DFT results

- BaZrAg (P4/nmm): optB88-vdW (remark: doubtful: it relaxed to a cell whose proportions differ from the given one's by over 8%) V/N 30.3 Å³ per atom
- Rb$_2$TeCl$_4$I$_2$ (I4/m): HSE calculated bandgap 2.54 eV
- BaLaAu$_2$As$_2$ (P$\bar{3}$m1): PET-OMat-S (machine-learned potential) C$_{44}$ 28.78 GPa, ν$_H$ 0.297, v$_L$ (polycrystal) 3.419 km s⁻¹, speed of sound (shear waves, polycrystal) 1.838 km s⁻¹, Debye temperature derived from elastic moduli 205.5 K
- La$_3$ZnN (P4/mmm): r²SCAN ρ × λ parallel to the c axis 21.02 10⁻¹⁶ Ω m²
- Cs$_2$KMoBr$_3$F$_3$ (Fmm2): HSE (remark: doubtful: two programs disagree under PBEsol) maximum local spin moment 1.916 μB
- B$_4$N$_2$PAs (P3m1): GGA-PBEsol (remark: without LO-TO splitting) highest-frequency Γ mode without LO–TO splitting 988 1/cm
- Ti5MoAl2C4 (P-3m1): r²SCAN ΔH$_f$ -0.79 eV atom⁻¹
- SrLa$_2$AlO (P4/mmm): HSE ΔH$_f$ -1.30 eV atom⁻¹
- rhombohedral vanadium trioxide: optB88-vdW electronic DOS in a window of about ±0.2 eV centered on the Fermi energy 0.292 states/eV per atom, spin polarization around the Fermi energy 29.59 %, maximum local spin moment 1.025 μB [experiment: ordered moment 1.2 μB (for V)]
- Au$_6$Pd (P4/mmm): SOGGA V/N 17.7 Å³ per atom
- PtAu$_3$ (Pmmm): HSE electronic DOS in a window of about ±0.2 eV centered on the Fermi energy 0.266 states/eV per atom, ⟨v$_F$⟩ 10.44 10⁵ m/s
- MgCuAl (Cmcm): r²SCAN electron-phonon coupling parameter 0.304, mean free path of electrons at 300 K 16.49 nm